Calculated properties

According to r2SCAN meta-GGA, the Hf0.6Be0.4O1.6/GaN interface (remark: a learned potential made the glass) has a dielectric film density of 7.482 g/cm3 and an insulator ε∞ of 3.760.

At the r2SCAN+rVV10 level, Pm-3m TbMg(110) on I-42d AgGaS2(101) (remark: this method failed a lab check: work of separation) shows a work of separation W_sep of 2.10 J m⁻².